DFT (r2SCAN) gives V3Rh (Pm-3n) a bulk resistivity at room temperature of 23.0 uOhm cm.

r2SCAN+U predicts that the barium strontium cobalt oxide BaSrCoO4 (P2_1/m, no. 11) (remark: has imaginary modes; without LO-TO splitting) has a highest optical phonon frequency at Γ of 704 cm^-1.

HSE06 + SOC gives the niobium nickel telluride NbNiTe5 (Cmcm, no. 63) an intrinsic σ/τ along c at 300 K of 140 ×10¹⁸ per Ω m s, an intrinsic σ/τ along c at 600 K of 130 ×10¹⁸ per Ω m s and an intrinsic σ/τ along c at 900 K of 130 ×10¹⁸ per Ω m s.

DFT (r2SCAN) predicts that TbBS3 (Pna21) has a highest linear electro-optical (Pockels) coefficient of 3.29 pm/V, a maximum electro-optic figure of merit n³r of 52.6 pm/V and a maximum electro-optic figure of merit n³r/ε (ε along the field) of 3.76 pm/V.

HSE06 + SOC gives holes in orthorhombic Li4S4Sn a Seebeck coefficient α for a doping density of 1e+18/cm³ at 900 K of 732 μV/K, a Seebeck coefficient α for a doping density of 1e+19/cm³ at 900 K of 534 μV/K, a Seebeck coefficient α for a doping density of 1e+20/cm³ at 900 K of 340 μV/K and a Seebeck coefficient α for a doping density of 1e+21/cm³ at 900 K of 164 μV/K.

DFT (r2SCAN) predicts that intermetallic SrCaSn (Pnma, no. 62) has a cv at 298 K of 0.295 J g⁻¹ K⁻¹.

r2SCAN+rVV10 gives the barium strontium magnesium arsenide BaSrMgAs2 (Cmc2_1, no. 36) a vibrational contribution to the free energy at 50 K of 25 meV atom⁻¹, a vibrational contribution to the free energy at 100 K of 20 meV atom⁻¹, a vibrational contribution to the free energy at 200 K of -4 meV atom⁻¹, a vibrational contribution to the free energy at 298 K of -38 meV atom⁻¹, a vibrational contribution to the free energy at 600 K of -188 meV atom⁻¹ and a vibrational contribution to the free energy at 1000 K of -446 meV atom⁻¹.

r2SCAN + SOC predicts that electrons in sodium silver oxide Na3AgO2 (Ibam, no. 72) has a Seebeck coefficient α for a doping density of 1e+18/cm³ at 900 K of -589 μV/K, a Seebeck coefficient α for a doping density of 1e+19/cm³ at 900 K of -391 μV/K, a Seebeck coefficient α for a doping density of 1e+20/cm³ at 900 K of -202 μV/K and a Seebeck coefficient α for a doping density of 1e+21/cm³ at 900 K of -63 μV/K.

DFT (r2SCAN) predicts that zircon-type ScAsO4 (I41/amd) has a frequency of the highest polar LO mode of 951 cm^-1.

HSE06 + SOC gives holes in Ag2CdSnTe4 (I-42m) a Seebeck coefficient α for a doping density of 1e+18/cm³ at 600 K of 401 μV/K, a Seebeck coefficient α for a doping density of 1e+19/cm³ at 600 K of 332 μV/K, a Seebeck coefficient α for a doping density of 1e+20/cm³ at 600 K of 163 μV/K and a Seebeck coefficient α for a doping density of 1e+21/cm³ at 600 K of 59 μV/K.

r2SCAN + SOC gives Ag2CuO4P (P1, no. 1) (remark: The undoped crystal's own electrons and holes change the coefficient by 10 μV/K or more up to 10¹⁹ per cm³ at 600 K and up to 10²⁰ at 900 K, and the second set's often at heavier doping and lower temperature too. Those values, of which some even have their sign reversed, hang on the gap, and on giving electrons and holes the same relaxation time. r2SCAN usually makes a gap too narrow. HSE06 gives these bands a gap of 1.60 eV) a ratio of electrical conductivity to relaxation time at 600 K without doping of 0.016 ×10¹⁸ per Ω m s and a ratio of electrical conductivity to relaxation time at 900 K without doping of 0.24 ×10¹⁸ per Ω m s.

HSE06 + SOC predicts that holes in silver zinc indium telluride AgZn2InTe4 (I-42m, no. 121) has a Seebeck coefficient α for a doping density of 1e+18/cm³ at 600 K of 545 μV/K, a Seebeck coefficient α for a doping density of 1e+19/cm³ at 600 K of 350 μV/K, a Seebeck coefficient α for a doping density of 1e+20/cm³ at 600 K of 174 μV/K and a Seebeck coefficient α for a doping density of 1e+21/cm³ at 600 K of 59 μV/K.